DFT results

Crystal, Space group, Case, Method, Result, experiment
hexagonal HfN, P63/mmc, along: 0 0 1, DFT (r2SCAN), ideal strength under tension parallel to c 66.5 GPa; elongation at peak tensile stress 32 %, -
Cr2CoGa, P4/mmm, -, DFT (r2SCAN), E_form -0.07 eV/atom, -
TiMn, Pm-3m, -, DFT (r2SCAN), density 6.14 g/cm³; energy above the convex hull of competing phases -16 meV atom⁻¹; cohesive energy E_c 4.08 eV/atom; DOS at the Fermi level 0.87 per eV per atom, -
orthorhombic Co2N, Cmmm, -, DFT-PBEsol, shear modulus 103 GPa; Young modulus 274 GPa, -
orthorhombic FePd5Si3, Amm2, -, DFT (r2SCAN), magnetization M 0.21 Bohr magnetons per atom, -
hexagonal V2AlAs3, P63mc, -, r²SCAN+rVV10, magnetization M 0.00 Bohr magnetons per atom, -
orthorhombic GeO2, Pnma, -, DD-RSH-CAM with spin-orbit coupling, computed E_g 6.83 eV, "GeO2 (rutile, P42/mnm): optical gap = 5.35 eV (direct-allowed transition)"
Na4MgIn2TiSe2S6, C2/m, -, hybrid DFT (HSE06), computed E_g 1.79 eV, -
rhombohedral Nb2O3, R-3c, -, DFT (r2SCAN), V/N 11.6 Å3/atom, -
rhombohedral Co8AlSi4, R-3m, "u: 6.9, double counting: fixed, bands: pbesol, kelvin: 600", PBEsol+DMFT at 600 K with U = 6.9 eV and a fixed double counting, magnetic-ion PDOS normalized to the total DOS at the poorer DMFT gap edge (0 when the gap is absent or determined by a wide band) 0.00 %, -
rhombohedral V2Cr2Si, R-3m, -, DFT (r2SCAN), V/N 12.6 Å3/atom, -
orthorhombic Co3B, Pnma, -, DFT (r2SCAN), magnetization M 1.06 Bohr magnetons per atom, "saturation moment per atom = 0.84 μB (Fe3C type, bulk magnetic measurements)"
orthorhombic Ti3Sn8, Pmmm, -, DFT (r2SCAN), E_form 0.06 eV/atom, -
BaBiSnF7, P-1, -, r²SCAN+rVV10, computed E_g 3.64 eV, -
rhombohedral K3Ag3As2, R-3m, -, HSE06 with spin-orbit coupling, computed E_g 1.56 eV, -
trigonal Ti3CrCo6Si2, P3m1, -, DFT (r2SCAN), bulk modulus 180 GPa, -